{"compound": "eta-AuSn4", "space_group": "#68", "system": "biaxial ε_∥ = -1.6%, (010) plane", "method": "LDA", "density of states within about 0.2 eV of the Fermi level [states/eV per atom]": 0.447}
{"compound": "rhombohedral BaLiCuSi", "space_group": "#160", "system": "in the unit cell of BaPdCuSi", "method": "HISS+SOC", "density of states within about 0.2 eV of the Fermi level [states/eV per atom]": 0.274, "mean Fermi velocity [10⁵ m/s]": 5.548}
{"compound": "orthorhombic AuF2", "space_group": "#64", "method": "vdW-DF2", "density of states within about 0.2 eV of the Fermi level [states/eV per atom]": 0.621}
{"compound": "NbZn", "space_group": "P21/m", "system": "on the lattice of MoZn", "method": "r²SCAN", "density of states within about 0.2 eV of the Fermi level [states/eV per atom]": 0.582, "Drude plasma energy (mean over directions) [eV]": 4.626, "resistivity times mean free path, ρλ (mean over directions) [10⁻¹⁶ Ω m²]": 11.49}
{"compound": "Lu2Sn", "space_group": "P63/mmc", "method": "r²SCAN", "density of states within about 0.2 eV of the Fermi level [states/eV per atom]": 1.155, "Drude plasma energy (mean over directions) [eV]": 4.071, "Drude plasma energy (in the basal plane) [eV]": 3.364, "Drude plasma energy (along c) [eV]": 5.205, "resistivity times mean free path, ρλ (mean over directions) [10⁻¹⁶ Ω m²]": 11.43, "resistivity times mean free path, ρλ (in the basal plane) [10⁻¹⁶ Ω m²]": 16.92}
{"compound": "trigonal LiAu2ZnAl", "space_group": "#156", "method": "r²SCAN", "density of states within about 0.2 eV of the Fermi level [states/eV per atom]": 0.314, "Drude plasma energy (mean over directions) [eV]": 7.102, "Drude plasma energy (in the basal plane) [eV]": 6.786, "Drude plasma energy (along c) [eV]": 7.694, "resistivity times mean free path, ρλ (mean over directions) [10⁻¹⁶ Ω m²]": 10.25, "resistivity times mean free path, ρλ (in the basal plane) [10⁻¹⁶ Ω m²]": 11.37}
{"compound": "tetragonal Ta2TiVN4", "space_group": "#99", "method": "vdW-DF-cx", "density of states within about 0.2 eV of the Fermi level [states/eV per atom]": 0.536}
{"compound": "PtAg2Cu", "space_group": "Cmmm", "system": "on the lattice of PtPd2Cu", "method": "MS-PBEl", "density of states within about 0.2 eV of the Fermi level [states/eV per atom]": 0.343, "mean Fermi velocity [10⁵ m/s]": 7.747}
{"compound": "orthorhombic SnTe", "space_group": "#62", "system": "P = 3 GPa", "method": "rev-vdW-DF2", "density of states within about 0.2 eV of the Fermi level [states/eV per atom]": 0.070}
{"compound": "hexagonal Zr2CTe", "space_group": "#194", "system": "in the unit cell of Zr2BTe", "method": "HSE06", "density of states within about 0.2 eV of the Fermi level [states/eV per atom]": 0.199}
{"compound": "monoclinic W2SiGe3", "space_group": "#5", "system": "in the unit cell of Ti2SiGe3", "method": "HSE06", "density of states within about 0.2 eV of the Fermi level [states/eV per atom]": 0.259}
{"compound": "hexagonal Zr2ZnN", "space_group": "#194", "method": "SG4", "density of states within about 0.2 eV of the Fermi level [states/eV per atom]": 0.464}
{"compound": "cubic Fe2SnGe", "space_group": "#225", "method": "mBEEF", "density of states within about 0.2 eV of the Fermi level [states/eV per atom]": 0.199, "mean Fermi velocity [10⁵ m/s]": 5.561}
{"compound": "rock-salt TaC", "space_group": "#225", "method": "HSE03+SOC", "density of states within about 0.2 eV of the Fermi level [states/eV per atom]": 0.263, "mean Fermi velocity [10⁵ m/s]": 11.42}
{"compound": "Mo2Ru4RhAl", "space_group": "R-3m", "method": "HSE06", "density of states within about 0.2 eV of the Fermi level [states/eV per atom]": 0.244}
{"compound": "orthorhombic Ag2Au", "space_group": "#63", "system": "in the unit cell of Ag2In", "method": "optB88-vdW", "density of states within about 0.2 eV of the Fermi level [states/eV per atom]": 0.291}
{"compound": "trigonal Zr4In2BO", "space_group": "#164", "method": "r²SCAN+rVV10", "density of states within about 0.2 eV of the Fermi level [states/eV per atom]": 0.515}
{"compound": "orthorhombic Sr2CoIrIn4", "space_group": "#38", "method": "LDA", "density of states within about 0.2 eV of the Fermi level [states/eV per atom]": 0.703}
{"compound": "rhombohedral ZrV2C2", "space_group": "#166", "method": "r²SCAN", "density of states within about 0.2 eV of the Fermi level [states/eV per atom]": 0.377}
{"compound": "orthorhombic TiCoCuAl", "space_group": "#47", "method": "OFR2", "density of states within about 0.2 eV of the Fermi level [states/eV per atom]": 0.759, "mean Fermi velocity [10⁵ m/s]": 3.336}
{"compound": "La2InCuSi2", "space_group": "P-6m2", "method": "r²SCAN", "density of states within about 0.2 eV of the Fermi level [states/eV per atom]": 0.559, "Drude plasma energy (mean over directions) [eV]": 3.169, "Drude plasma energy (in the basal plane) [eV]": 3.808, "resistivity times mean free path, ρλ (mean over directions) [10⁻¹⁶ Ω m²]": 21.44, "resistivity times mean free path, ρλ (in the basal plane) [10⁻¹⁶ Ω m²]": 15.29}
{"compound": "hexagonal TaZn5", "space_group": "#189", "system": "in the unit cell of TaAu5", "method": "r²SCAN+SOC", "density of states within about 0.2 eV of the Fermi level [states/eV per atom]": 0.786}
{"compound": "MgIn2P2", "space_group": "R-3m", "method": "HSE06", "density of states within about 0.2 eV of the Fermi level [states/eV per atom]": 0.031}
{"compound": "tetragonal Mg3RhAg2", "space_group": "#123", "method": "vdW-DF", "density of states within about 0.2 eV of the Fermi level [states/eV per atom]": 0.323}